First-principles data

BaGd2ZnO5 (Pnma); r2SCAN; bulk over shear modulus: 2.17; longitudinal sound speed: 5.28 km/s; transverse sound speed: 2.82 km/s; mean sound speed: 3.15 km/s; Debye temperature: 387 K; minimum lattice thermal conductivity: 1.0 W/(m K)
rhombohedral Na3PdRh3O8 (R-3m); HSE06; calculated least direct gap: 2.14 eV; calculated band gap with spin-orbit coupling: 2.14 eV
Ti5CO2N2 (R-3m); r2SCAN; colour CIELAB (L*): 87; colour CIELAB (a*): -1; colour CIELAB (b*): 19; colour CIELAB (C*): 19
tetragonal Dy2Pd2In (P4/mbm); r2SCAN; plasma frequency: 3.76 eV; rms Fermi velocity: 4.92 ×10⁵ m/s; resistivity times mean free path: 18.9 ×10⁻¹⁶ Ω m²; lowest plasma frequency: 3.38 eV; highest plasma frequency: 4.43 eV; resistivity times mean free path along best axis: 14.9 ×10⁻¹⁶ Ω m²